Computed values

gas-phase reaction TiCl3(OtBu) → TiCl3(OH) + Me2C=CH2 by ωB97M(2)//PBE0-D3(BJ) (remark: not checked against measurements) -> ΔH‡ (298 K), one step 153.9 kJ mol⁻¹